Calculated properties

[LC-ωPBE-D3(BJ)/SMD//B3LYP-D4] cleavage of the B–F bond of [B(OH)3-F]⁻ by OH⁻ in water, 3 extra explicit H2O, [etchant] = 1 M, dissociative mechanism (remark: this method missed its lab check; the change with temperature is unreliable; continuum solvation is poor at so high a charge): per-bond log10 TST rate (rate in s⁻¹) for 1 M etchant at T = 80 °C = 1.4
[r2SCAN-D4/SMD//B3LYP-D4] reaction of the HF2⁻ anion with SiH2F–GeH3 (model compound for SiGe) that cleaves the Si–Ge linkage in water, with 3 extra explicit water molecules and 1 M etchant, via an associative route (remark: this method missed its lab check; no saddle was found, so a constrained structure stands in for it): activation free energy from the separated reactants to the first transition state (Si–F bond formation) at 25 °C = 30.4 kJ mol⁻¹
[r2SCAN-D4//ωB97X-D3(BJ)] gas-phase dissociative electron attachment e⁻ + SiMeF3 → SiF3 + CH3⁻ (remark: not checked against measurements): thermodynamic threshold (T = 0 K) = 4.18 eV
[rev-vdW-DF2//r2SCAN+rVV10] a-SiO2 (4.1 OH/nm²), reaction CH3O3S* + H2 → MeSO3H + H* at a full inhibitor layer of methanesulfonic acid (bound by MeSO3H + OH* → CH3SO3* + H2O; 3.4 per nm²), simulation cell cross-section 1.45 nm² (remark: r2SCAN+rVV10 missed its lab check on layers' densities and losses; one patch of a glass that a learned potential made; the slab has a lower form): E_a from the adsorbed state = 1.73 eV, transition-state level, with the zero of energy at the separated reactants = 1.63 eV, energy of the adsorbed products relative to the separated reactants = 0.47 eV, reaction energy between isolated reactants and isolated products = 1.16 eV, by-product desorption energy = 0.68 eV